Computed values

## rhombohedral Cu1 Ir1 S2 (space group R-3m, rhombohedral), (11-20) surface, 14.3-Å-thick slab
HSE12s results
IP: 5.85 eV

## H4 Ni1 Rb2, (100)-oriented film, film thickness ~9 Å, plane indexed on the ordered lattice
LDA+U results
IP: 4.68 eV

## cubic Co1 Sb1 Th1 (space group F-43m, cubic)
DFT (r2SCAN) results
lattice parameter a: 6.500 Å

## trigonal Si2 Ta1 (space group P3_112, trigonal), gold replacing tantalum (Au_Ta), site fraction 1/9
hybrid DFT (HSE06) results
average DOS within approximately ±0.4 eV of the Fermi level: 0.239 states/eV per atom

## In5AsSb4 (space group R-3m), (11-20) surface, 8.4 Å film
hybrid DFT (HSE06) results
remark: doubtful: it includes the strain energy of another functional's geometry
surface energy σ: 0.41 J m-2

## monoclinic Be2 Cd2 S7 Zn3 (space group Cm, monoclinic), indium replacing cadmium (In_Cd) (site 2 of 2), site fraction 1/6
DFT-PBEsol results
remark: doubtful: the moment doesn't fit the electron count, so bands are partly filled on this k-mesh
net spin magnetisation per cell: 0.889 μB
maximum local spin moment: 0.200 μB

## orthorhombic As2 Ge1 Ni5 (space group Immm, orthorhombic), (0 0 1) surface, 5.6-Å-thick slab
DFT (r2SCAN) results
average DOS within approximately ±0.2 eV of the Fermi level: 0.910 states/eV per atom

## tetragonal Mo6 Ni1 Pt1 (space group P4/mmm, tetragonal), rhenium replacing molybdenum (Re_Mo) (next to 8 Mo and 4 Ni), site fraction 1/24
DFT (r2SCAN) results
substitution energy E_sub: -0.48 eV

## Al2 Ge1 Mn1, (001)-oriented film, ≈8-Å-thick layer with the outermost Al substituted by Tl, indices in the ordered crystal's lattice basis
DFT-PBEsol results
net magnetization: 0.58 μB/atom

## In2Se (space group P63/mmc), (0001) surface, 5.6 Å film
DFT (LDA) results
calculated minimum direct band gap: 1.066 eV

## Ru4Rh (space group P-3m1), Pt substituting for Ru (site 1 of 4), 4.17% Pt
r2SCAN+SOC results
average DOS within approximately ±0.4 eV of the Fermi level: 0.928 states/eV per atom

## orthorhombic Ti1 W1 (space group Cmme, orthorhombic), (0 1 0) surface, 9.1-Å-thick slab
TASK results
work function φ: 4.31 eV